{"compound": "amorphous phase of In-Ga-Zn-O with 1:3:2 cation stoichiometry", "system": "O atom (bonded to 2 In and 2 Zn at 1.91 to 2.18 Å), defect-free, quenched sample 4", "method": "r²SCAN with semicore states", "remark": "such values missed their lab check; a learned potential made the glass", "quadrupole coupling C_Q of ¹⁷O [MHz]": 3.47}
{"compound": "amorphous InGaZnO4", "system": "O atom (bonded to 1 In and 2 Ga; 2.73 Å from the defect) at interstitial H (charge -1; as H on metal; nearest metals Ga at 1.6 Å, Zn at 1.8 Å, Zn at 2.9 Å, Zn at 3.2 Å and Zn at 3.3 Å)", "method": "LAK on r²SCAN geometries", "remark": "such values missed their lab check; a learned potential made the glass; the structure isn't a minimum in HSE06; usually not the lowest form at this charge", "quadrupole coupling C_Q of ¹⁷O [MHz]": 4.68}